carbon in Fd-3m, #227, H-Si pair (H_i–Si_C), μ_tot(q = 0) = 1 μB, μ_tot(q = -1) = 0 μB, q = -1 in a metastable atomic configuration by r2SCAN (remark: the pair isn't bound at some charges; this method missed its lab check) → transition level above valence band (0/-1) 3.25 eV, transition level below conduction band (0/-1) 1.11 eV
monoclinic HfO2 in P21/c, Si on Hf's site next to a vacancy of O, on the O site with 3 Hf neighbours at a mean 2.08 Å, net spin 0 μB at charge -2 and 1 μB at charge -3, in a metastable form at charge -2 by DD-r2SCAN (remark: it has rearranged away from the named sites; a lower electronic state was found; one charge is never the lowest (negative U); the host also self-traps holes; such values missed their lab check) → vertical emission energy if radiative (hole capture at charge -3) 4.14 eV
a single O adatom on Rh(110) by PBEsol (remark: the same calculation in r2SCAN+rVV10 missed its lab check on barriers) → hopping diffusion barrier in the easiest direction 0.652 eV, hopping diffusion barrier in the second easiest direction 0.710 eV
(0001)-oriented wurtzite Al0.67Sc0.33N between short-circuited titanium-terminated TiN(111) electrodes, 8 cation planes thick, ordered alloy with zigzag chains of the rarer cation, rock-salt TiN strained to fit the film, abrupt single-domain model, with Ru in place of the metal of the electrode's first plane at its top interface, at the bottom electrode by PBEsol with a finer k-mesh on r2SCAN+rVV10 geometries (remark: the same calculation in r2SCAN+rVV10 missed its lab check; the electrode is strained by up to 5.6%; an electrode reconstructed; includes any change in the interface's bonding) → change in the electron barrier on polarization switching (pointing away from the electrode minus toward it) -0.90 eV
niobium carbide in Fm-3m, #225, vacancy-mediated In diffusion, at a C lattice site with a paired C vacancy, rich limits bounded by the pure elements or by spontaneously forming vacancies, no competing compounds included by r2SCAN (remark: this method missed its lab check; diffusion in real samples may be far faster) → activation energy of diffusion with equilibrium vacancies (Nb-rich) 2.80 eV, activation energy of diffusion with equilibrium vacancies (C-rich) 2.86 eV
clean (110)-oriented RuAl surface, C atom (bonded to 3 H and N; C-N 1.47 Å; one of 6 alike) of intact adsorbed Ti(NMe2)4, surface coverage 1.00 nm⁻² by RPBE ΔSCF on r2SCAN+rVV10 geometries (remark: not checked against measurements) → core-level C 1s binding-energy shift (relative to C bonded to 3 H and N in gaseous Ti(NMe2)4, a mean over 8 such atoms, after adding the adsorbate-free surface's work function) -0.78 eV
single interstitial P atom in a-NbN, optimized from starting points in the largest free-volume pockets, avg. over sites by r2SCAN (remark: this method missed its lab check; a learned potential made the glass; the glass settled further at some sites; single hops understate the barrier to diffusion) → barrier of the easiest single hop 1.26 eV, solution energy at the easiest hop's saddle (against bulk P) 2.02 eV
surface reaction CHCHO_ads → CHCO_ads + H_ads on single-crystal Ir(100) by harmonic transition-state theory on RPBE//rev-vdW-DF2 (remark: the saddle has no imaginary mode on a rigid slab; the saddle is mainly another motion than the bond's breaking) → log10 of the forward rate constant in s⁻¹ (200 °C) 8.3, log10 of the forward rate constant in s⁻¹ (300 °C) 9.2, log10 of the forward rate constant in s⁻¹ (400 °C) 9.8, log10 of the backward rate constant in s⁻¹ (300 °C, per site at unit coverages) 3.5
oxygen vacancy with incorporated chlorine near the interface between amorphous Al2O3 and the amorphous SiO2 beneath it, d_int = 1.2 Å (in a-Al2O3, from interface #1) by HSE06 (remark: one site in one model; the glass itself may hold the carrier; includes a wider rearrangement of the stack; this method missed its lab check) → transition level above valence band of amorphous Al2O3 (+1/-1) 4.51 eV
fluorine-passivated Ge(100)-2×1 surface with one fluorine atom on each dimer atom, etch step (*Ge)2(*GeF)GeF + F2(g) → (*Ge)(*GeF)GeF2 + *GeF (F2 breaking the Ge-Ge back bond), simulation box with 1.28 nm² in-plane area by r2SCAN+rVV10 (remark: its k-points omit Γ, so the gap may be too wide) → highest occupied level of the slab (before the step, relative to vacuum) -7.30 eV, lowest unoccupied level of the slab (before the step, relative to vacuum) -5.94 eV, highest occupied level of the slab (after the step, with any gaseous product gone, relative to vacuum) -7.47 eV, lowest unoccupied level of the slab (after the step, with any gaseous product gone, relative to vacuum) -6.07 eV
low-cristobalite SiO2(101) (single-silanol coverage: 4.9 nm⁻²), band of the O-H stretch of weakly hydrogen-bonded OH bonded to Si (the lower in wavenumber of 2 such; one mode per cell) at the reacting site after the step O-MoOCl3* + H2O → O-MoOCl2(OH)* + HCl (earlier: MoOCl4 binds at O-H and loses Cl as HCl), computational cell 1.6 nm² in area by r2SCAN+rVV10 (remark: such values missed their lab check in r2SCAN+rVV10; the product may have lower forms; rough for a hydrogen-bonded group) → anharmonic wavenumber (Morse estimate) 3461 cm-1
amorphous In-Zn oxide (In:Zn = 1:2), O atom (bonded to 3 In and 1 Zn at 2.02 to 2.26 Å), defect-free, quenched sample 3 by r2SCAN (remark: such values missed their lab check; a learned potential made the glass) → quadrupole coupling C_Q of ¹⁷O -2.71 MHz, field-gradient asymmetry η 0.57
titanium disilicide in Fddd, #70, randomly placed Co atoms on Ti sites, 9% of Ti sites, equivalent to 2.9 per 100 total lattice sites by r2SCAN on PBEsol geometries → rough share of the projected density of states at the Fermi level (on Ti) 69 %, rough share of the projected density of states at the Fermi level (on Si) 17 %, rough share of the projected density of states at the Fermi level (on Co) 14 %
bimolecular gas-phase exchange Ta(CH3)Cl4 + Al(CH3)3 → Ta(CH3)2Cl3 + Al(CH3)2Cl by collision-limit rate theory on PBE0-D3(BJ)//ωB97X-D3(BJ) (remark: not checked against measurements; no saddle was found, and the real rate may be far lower) → log10 of an upper bound on the rate constant in cm³ molecule⁻¹ s⁻¹ (100 °C, high-pressure limit) -9.5, log10 of an upper bound on the rate constant in cm³ molecule⁻¹ s⁻¹ (200 °C, high-pressure limit) -9.5, log10 of an upper bound on the rate constant in cm³ molecule⁻¹ s⁻¹ (300 °C, high-pressure limit) -9.5, log10 of an upper bound on the rate constant in cm³ molecule⁻¹ s⁻¹ (400 °C, high-pressure limit) -9.4
bare (100)-oriented copper surface, C atom (bonded to H, 2 C and Ru; one of 4 alike) of intact adsorbed Ru(EtCp)2, surface coverage 0.99 nm⁻² by r2SCAN+rVV10 (remark: partly dissociated, with a bond stretched by over 18%) → bond length C-H 1.08 Å, shortest bond length C-C 1.42 Å, longest bond length C-C 1.44 Å, bond length C-Ru 2.18 Å, height above the adsorbate-free surface's top heavy atom 4.0 Å
hydrogen-passivated Si(100)-2×1 surface with one hydrogen atom on each dimer atom, etch step (*Si)2(*SiH)SiI + HI(g) → (*Si)(*SiH)SiI2 + *SiH (HI breaking the Si-Si back bond), simulation box with 1.18 nm² in-plane area by transition-state theory on RPBE//r2SCAN+rVV10 (remark: r2SCAN+rVV10 missed its lab check on barriers; a lower path may exist) → log10 of the rate of crossing the barrier in s⁻¹ (from the gas at 1 Torr, per free site, 25 °C) -30.2, log10 of the rate of crossing the barrier in s⁻¹ (from the gas at 1 Torr, per free site, 250 °C) -16.0, log10 of the rate of crossing the barrier in s⁻¹ (from the gas at 1 Torr, per free site, 600 °C) -8.4
hydroxylated β-Ga2O3(010), with 5.8 terminal OH and 5.8 bridging OH per nm², reaction O-SnMe(NMe2)2* + H2O → O-SnMe(NMe2)(OH)* + HNMe2 (co-reactant's ligand exchange; following O-H* + SnMe(NMe2)3 → O-SnMe(NMe2)2* + HNMe2; the grafted Sn is bonded to one O and one OH of the surface), 1.37 nm² cell by transition-state theory on HSE06-D3(BJ)//r2SCAN+rVV10 (remark: r2SCAN+rVV10 missed its lab check on barriers; a higher saddle may lie on the way; the barrier may be largely the molecule's release from another site) → log10 of the rate of crossing the barrier in s⁻¹ (from the gas at 1 Torr, per free site, 100 °C) 0.3, log10 of the rate of crossing the barrier in s⁻¹ (from the gas at 1 Torr, per free site, 200 °C) 0.6, log10 of the rate of crossing the barrier in s⁻¹ (from the gas at 1 Torr, per free site, 300 °C) 0.7, log10 of the rate of crossing the barrier in s⁻¹ (from the gas at 1 Torr, per free site, 400 °C) 0.8, log10 of the rate constant of crossing the barrier in s⁻¹ (from the adsorbed state, 100 °C) 2.8, log10 of the rate constant of crossing the barrier in s⁻¹ (from the adsorbed state, 200 °C) 4.8
3C-silicon carbide in F-43m, #216, Si-site Au, 3C polytype, charge +1, spin 1, about C1 symmetry, nucleus: C with 4 Si at 1.88 to 1.89 Å, 5.48 Å from the atom with the most spin, mean of 2 alike by r2SCAN on HSE06 geometries (remark: the ground state is unsure) → net spin on the atom (in its Voronoi cell) 0.040 electrons
wurtzite gallium nitride, Ga-site Cr, charge -1, spin 2, about C3v symmetry, nucleus: Cr with 4 N at 2.02 to 2.10 Å, part of the defect and with the most spin by DD-PBE0 on HSE06 geometries → net spin on the atom (in its Voronoi cell) 3.582 electrons
Si-O bond cleavage in Si(OH)F2-OH by HF2⁻ in aqueous solution, 3 added explicit waters, c(etchant) = 1 mol/L, along the associative path by ωB97M-V/SMD//B3LYP-D4 (remark: this method missed its lab check) → Gibbs energy barrier at 25 °C (largest rise from the reactants or any minimum reached first) 27.3 kJ/mol, log10 of the Eyring rate per bond in s⁻¹ (25 °C, 1 mol/L of etchant) 8.0, log10 of the second-order Eyring rate constant per bond in L mol⁻¹ s⁻¹ (25 °C, dilute limit) 9.2
the reaction NiCl2* → NiCl* + Cl* on Si-terminated NiSi2(111) precovered with 7.8 H per nm², 1.15 nm² cell by rev-vdW-DF2 (remark: this method puts whole depositions too far uphill; the layer rearranges into a higher form than its reference, and a lower one may exist; it may split as it lands; an adsorbed state may be short-lived) → reaction energy (each species adsorbed separately) -0.36 eV
monoclinic zirconia, Zr-site Ba, spin magnetic moments of 1 and 0 μB in charge states +1 and 0, respectively by DD-r2SCAN (remark: the same atoms are lower as another defect; from an extrapolated curve; such values missed their lab check) → relaxation energy (charge +1, from the geometry of charge 0) 1.24 eV, Huang Rhys factor (charge +1, from the geometry of charge 0) 29
non-crystalline In-Zn oxide of metal composition In:Zn = 1:3, O atom (bonded to 1 In and 3 Zn; 2.51 Å from the defect) at an O vacancy with one H 4.1 Å away (charge -1; as H on metal; the missing O was bonded to 1 In and 3 Zn; the metals nearest to the vacant site are In at 1.4 Å, Zn at 1.8 Å, Zn at 2.1 Å, Zn at 2.7 Å and Zn at 3.3 Å) by HSE06 on r2SCAN geometries (remark: such values missed their lab check; a learned potential made the glass; it may ionize in a larger cell; metals trap two of the electrons, and in HSE06 such forms are almost never as stable as charge +1) → quadrupole coupling C_Q of ¹⁷O -1.25 MHz
Ag migration along the hcp Ru (10-12)[1-210] symmetric tilt GB by RPBE (remark: the same calculation in r2SCAN missed its lab check) → migration barrier of the pair of substitutional Ag and a vacancy on Ru sites (along [1-210]) 2.43 eV, migration barrier of the pair of substitutional Ag and a vacancy on Ru sites (along [10-1-1]) 3.08 eV
non-crystalline Ga-Zn oxide of metal composition Ga:Zn = 1:5, Zn atom (bonded to 4 O; 3.34 Å from the defect) at an O vacancy (charge 0; the missing O was bonded to 1 Ga and 3 Zn; nearest metals Ga at 1.5 Å, Zn at 1.6 Å, Zn at 2.7 Å, Zn at 2.8 Å and Zn at 3.1 Å) by HSE06 on r2SCAN geometries (remark: such values missed their lab check; a learned potential made the glass) → quadrupole coupling C_Q of ⁶⁷Zn -17.8 MHz
bare (111)-oriented platinum surface, ordered monolayer of the carboxylic acid C9H18O2 (R-COOH → RCOO* + ½ H2, R = octyl) by BEEF-vdW on rev-vdW-DF2 geometries (remark: not checked against measurements; a small difference, which magnifies errors) → reaction energy per added molecule (on going from 3.75 to 4.28 per nm², negative if favourable) -0.9 eV, reaction energy per added molecule (on going from 4.28 to 5.00 per nm², negative if favourable) 0.4 eV
elementary step Al(CH3)2Cl* → Al(CH3)Cl* + CH3* over the Al/Sc termination of Al3Sc(111) after deposition of 16.4 Al atoms per nm², slab area 1.16 × 10⁻¹⁴ cm² per cell by harmonic transition-state theory on rev-vdW-DF2 (remark: this method missed its lab check on clean surfaces' barriers; the surface itself rearranges; an adsorbed state may be short-lived; the saddle has no imaginary mode on a rigid slab; may be too fast, as any rise to the separated fragments isn't counted) → log10 of the forward rate constant in s⁻¹ (200 °C) 9.8, log10 of the forward rate constant in s⁻¹ (300 °C) 10.2, log10 of the forward rate constant in s⁻¹ (400 °C) 10.4
amorphous In-Ga-Zn-O (In:Ga:Zn = 1:4:1), O atom (neighbours Ga at 1.91 Å (which has 4 O), Zn at 1.98 Å (4 O), In at 2.12 Å (6 O), In at 2.24 Å (5 O)), no defects, quench #7 by HSE06 ΔSCF on r2SCAN geometries (remark: not checked against measurements; a learned potential made the glass) → core-level O 1s binding-energy shift (relative to its element's mean in the defect-free film) 0.42 eV
polar orthorhombic ZrO2 (space group Pca2_1) with 3.12% of the cations replaced by La and 3.12% by V, unstressed, one Zr30LaVO64 special quasi-random structure, single-domain, long axis labelled 1, positive 3 along the polarization relative to the fluorite parent phase by HSE06 (remark: not checked against measurements) → elastic constant C11 271 GPa, elastic constant C22 378 GPa, elastic constant C33 373 GPa, elastic constant C23 128 GPa, elastic constant C13 80 GPa, elastic constant C12 108 GPa
Ge dangling bond with three O back-bonds plus an added H atom near the interface between GeO2 and Ge(110), d_int = 2.0 Å (in a-GeO2, from interface #2) by HISS (remark: one site in one model; shallow levels aren't counted; a lower structure may be missing) → stable charge across the gap of Ge 0.00 e
clean (10-10)-oriented AlN surface, surface N atom (bonded to 3 Al, and to Hf of the adsorbate; level with the adsorbate-free surface's top heavy atom) beside intact adsorbed Hf(NMe2)4, surface coverage 0.59 nm⁻² by r2SCAN on r2SCAN+rVV10 geometries (remark: partly dissociated, with a bond stretched by over 18%) → Bader charge of N (ground state) -2.23 e, Bader charge of N (with the core hole, counting its charge) -1.68 e
gas-phase reaction GeCl3OH + H2O → GeCl2(OH)2 + HCl by transition-state theory with Eckart tunneling on CCSD(T)//ωB97X-D3(BJ) (remark: the same calculation in ωB97M-V missed its lab check on rates; its basis overbinds saddles with such heavy atoms, so the barrier is probably too low) → log10 of the rate constant in cm³ molecule⁻¹ s⁻¹ (100 °C, high-pressure limit) -25.2, log10 of the rate constant in cm³ molecule⁻¹ s⁻¹ (200 °C, high-pressure limit) -22.9, log10 of the rate constant in cm³ molecule⁻¹ s⁻¹ (300 °C, high-pressure limit) -21.4, log10 of the rate constant in cm³ molecule⁻¹ s⁻¹ (400 °C, high-pressure limit) -20.3